{"compound": "silicon (Si)", "system": "Pt_Si-Hᵢ complex, charge 0, spin 1/2, about Cs symmetry, nucleus: Si with 3 Si at 2.33 to 2.38 Å, 1 H at 2.35 Å and 1 Pt at 2.37 Å, 2.37 Å from the atom with the most spin, mean of 2 alike", "method": "DD-PBE0 on HSE06 geometries", "spin-up minus spin-down electron count in the atom's Voronoi cell [electrons]": 0.145}
{"compound": "4H-silicon carbide", "space_group": "P6₃mc", "system": "Ga_Si defect, 4H polytype, charge 0, spin 1/2, on the hexagonal site of Si, about C1 symmetry, nucleus: C with 3 Si at 1.85 to 1.87 Å and 1 Ga at 2.01 Å, 3.26 Å from the atom with the most spin", "method": "r2SCAN on HSE06 geometries", "spin-up minus spin-down electron count in the atom's Voronoi cell [electrons]": 0.095}